Calculated properties

| compound | space group | system | theory | remark | result |
|---|---|---|---|---|---|
| CH3CCHCCH2* → CH2CCHCCH2* + H* on the Al-terminated RuAl(100) surface | - | - | r²SCAN+rVV10//rev-vdW-DF2 | the same calculation in rev-vdW-DF2 missed its lab check | intrinsic activation energy of the surface step, from the adsorbed reactant 1.55 eV |
| 2×1 reconstruction of Si(100) saturated with one H per dimer atom, compared against amorphous SiO2 carrying 4.1 OH per nm² | - | initial uptake of HfCl4 with no inhibitor, precursor partial pressure 10 Pa | transition-state theory on r²SCAN+rVV10 (no better than guessing on published processes) | this method missed its lab check on sticking probabilities; first steps on ideal surfaces, not a film's selectivity; one patch of a glass that a learned potential made; the limits are for a further step that takes 1 s or no time; the slab has a lower form; this approach missed its lab check on selectivity | lower limit of log₁₀[r_uptake(H-terminated Si)/r_uptake(SiO2)] at 150 °C -20.1; lower limit of log₁₀[r_uptake(H-terminated Si)/r_uptake(SiO2)] at 250 °C -17.1; lower limit of log₁₀[r_uptake(H-terminated Si)/r_uptake(SiO2)] at 350 °C -15.0; upper bound on log₁₀[r_uptake(H-terminated Si)/r_uptake(SiO2)] at T = 150 °C -13.7; upper bound on log₁₀[r_uptake(H-terminated Si)/r_uptake(SiO2)] at T = 250 °C -11.9; upper bound on log₁₀[r_uptake(H-terminated Si)/r_uptake(SiO2)] at T = 350 °C -10.7 |
| gas-phase reaction AlH2Et → AlH2 + Et | - | - | CCSD(T)//PBE0-D3(BJ) | not checked against measurements | ΔH_diss(298 K) of the bond 318.7 kJ/mol |
| low-density non-crystalline InGaZnO4 (mass density 5.24 g/cm³) | - | In atom (with a share of the trapped electrons; neighbours O at 2.06, 2.11 and 2.13 Å; nearest metal In at 2.86 Å; 5.0 Å from the defect) at interstitial H (charge -1; as a hydroxyl; nearest metals Zn at 2.4 Å, In at 2.6 Å, In at 3.0 Å, Ga at 3.2 Å and Ga at 3.2 Å) | r2SCAN | not checked against measurements; a learned potential made the glass; metals trap two of the electrons, and in HSE06 such forms are almost never as stable as charge +1; includes a lasting rearrangement of the glass; without the cell's charged background, about 0.2 eV higher per unit of positive charge; with the core hole its sign may differ | initial-state In 1s core-level binding energy shift relative to the In average in the defect-free film 0.43 eV; change in the atom's initial-state In 1s binding energy on introducing the defect 0.47 eV |
| Cu | Fm-3m | substitutional F-F pair on Cu sites, cell with 108 lattice sites, actual separation 2.53 Å, nominal site separation 3.57 Å, 4 mutual host neighbours | RPBE on rescaled r²SCAN geometries | the same calculation in r2SCAN missed its lab check on indium's pairs in Cu and Ag | Eb (positive if bound) 0.330 eV |
| bare Mo(110) slab | - | triethylaluminium adsorbed on a full inhibitor layer of (dimethylamino)trimethylsilane (bound by SiMe3(NMe2) → SiC5H14N* + ½ H2; 2.0 per nm²), less one molecule per cell,, simulation cell cross-section 1.54 nm² | transition-state theory on optB88-vdW//r²SCAN+rVV10 | not checked against measurements; with estimated vibrations | activation energy of non-dissociative desorption at 250 °C (Arrhenius) 2.37 eV; log10 of the first-order rate constant for molecular desorption in s⁻¹ at 150 °C -8.3; log10 of the first-order rate constant for molecular desorption in s⁻¹ at 250 °C -2.9; log10 of the first-order rate constant for molecular desorption in s⁻¹ at 350 °C 0.7 |
| Cu atom dissolved interstitially in amorphous Sc2O3 | - | charge state q = +1, arithmetic mean over cells | r2SCAN | not checked against measurements; a learned potential made the glass | barrier for 10 Å migration out of its deepest site 1.49 eV |
| a-Si3N4 with 4.3 NH2/nm² and 4.3 NH/nm² | - | reaction N-H* + Mo(NtBu)2(NMe2)2 → N-Mo(NtBu)2(NMe2)* + HNMe2 (Mo(NtBu)2(NMe2)2 = bis(tert-butylimido)bis(dimethylamido)molybdenum), 2.33 nm² supercell, gas pressure 10 Pa | transition-state theory on optB88-vdW//r²SCAN+rVV10 | r2SCAN+rVV10 missed its lab check on sticking probabilities; its edge-sharing tetrahedra may be unusually reactive; one patch of a glass that a learned potential made; the slab has a lower form | Arrhenius activation energy of the reaction from the adsorbed state at 250 °C 0.67 eV; log10 of the surface reaction rate constant relative to the adsorbed state, k in s⁻¹, T = 250 °C 3.5; log10 kr (reverse reaction, kr in s⁻¹) at 250 °C 11.5; log10 of the reactive uptake coefficient at 250 °C -4.0 |
| vacuum-separated ZrO2 (010) slab containing 6 cation planes and constructed from the antipolar orthorhombic structure (space group Pbca) | - | indexing cell: 10.1 × 5.3 × 5.1 Å, surface substitution: O → 2 F, count on each face: 2 per 51 Å² cell | r²SCAN+rVV10 | not checked against measurements | vertical distance from cation layer 1 to cation layer 2, counted from the surface and averaged over the upper and lower faces 2.600 angstrom; vertical distance from cation layer 2 to cation layer 3, counted from the surface and averaged over the upper and lower faces 2.640 angstrom; vertical distance from cation layer 3 to cation layer 4, counted from the surface and averaged over the upper and lower faces 2.626 angstrom |
| alpha-Al2O3 | R-3c | interstitial Ir, net spin 0 μB at charge -1 and 1 μB at charge -2 | r2SCAN | the same atoms are lower as another defect; such energies were too low in their lab check | optical ionization energy (vertical) for electron detrapping from charge -2 3.55 eV; classical (Franck-Condon) emission energy for radiative hole capture at charge -2 3.60 eV |
| wurtzite AlN | P63mc | interstitial Si | HSE06 | a lower state may be missing; this method missed its lab check | minimum stable charge q_min -2 e |
| an O vacancy with added N near the interface of amorphous SiO2 on amorphous InGaZnO4 | - | 0.7 Å into the amorphous InGaZnO4 from interface 2 | HSE06 | one site in one model | total spin magnetisation in charge state 0 1 μ_B; shortest bond length of the N atom, to Si, charge state 0 1.737 angstrom; IAO charge of the N atom, charge state 0 -0.86 e; largest atomic Hirshfeld spin population, on N, charge state 0 0.79 μ_B |